Computed values

MACE-MPA-0 (machine-learned potential) predicts that YPdNiIn in F-43m, No. 216 has a formation energy of -0.57 eV/atom.

rev-vdW-DF2 predicts that a neutral vacancy on the arsenic sublattice (VAs) (3-fold site) in arsenic triselenide in C2/m, No. 12 (30-atom cell) (remark: doubtful: the cell's symmetry or starting geometry may have kept it from a lower structure) has a mean outward shift of the defect site's first shell of neighbours of -0.077 Å and a largest shift of a host atom of 0.667 Å.

HISS predicts that the neutral nitrogen self-interstitial (N(i)) in Y9Al3N2 in P-3m1, No. 164 (28-atom cell) has a density of states within about 0.4 eV of the Fermi level of 0.485 states/eV per atom.

DFT-LDA predicts that the Al3BP3As(010) surface in Pmm2, No. 25 (9.3 Å film) has an electron affinity of 5.15 eV.

GGA-PBEsol predicts that a neutral vacancy on the oxygen sublattice (VO) (next to 2 Ni and 1 U) in beta-UNiO4 (24-atom cell) has a mean outward shift of the defect site's first shell of neighbours of 0.061 Å and a largest shift of a host atom of 0.465 Å.

r2SCAN+rVV10 predicts that substitutional manganese on the copper site (MnCu) in TiPt2Cu in P4/mmm, No. 123 (1 in 8) has a density of states within about 0.4 eV of the Fermi level of 0.451 states/eV per atom, a spin polarisation near the Fermi level of -8.71 %, a net spin moment of the cell of 4.505 μB and a largest spin moment on one atom of 4.152 μB.

BEEF-vdW predicts that the ordered AlP0.4As0.6(100) surface in C2, No. 5 (8.8 Å film) (remark: doubtful: it includes the strain energy of another functional's geometry) has a surface energy of 1.54 J/m2.

r²SCAN predicts that the neutral zinc self-interstitial (Zn(i)) in Cd5ZnS5Te in P3m1, No. 156 (36-atom cell) has a largest shift of a host atom of 0.238 Å.

DSH gives Ag substituting for Zn in Rb4CdZnSn2 in C2/m (1 in 4) a computed widest gap near the Fermi level of 0.269 eV and a largest spin moment on one atom of 0.159 μB.

HISS gives a (110) surface slab of TiTa2Ru4Al (about 9 Å thick) a computed band gap of 0.00 eV.

rev-vdW-DF2 predicts that a two-dimensional (2D) nanosheet of HfTiPt2Se8 in C2, No. 5 (2 layers) (remark: doubtful: the k-points may have missed a band edge, or a crossing of bands) has a computed band gap of 0.64 eV.

r²SCAN gives substitutional boron on the carbon site (BC) in Mo2AlC in R3m, No. 160 (14.3% B) a lattice constant a of 3.018 Å, a lattice constant c of 20.20 Å, a mean distance from the doped site to its 6 nearest neighbours of 2.143 Å and a change in volume per atom of 0.564 %.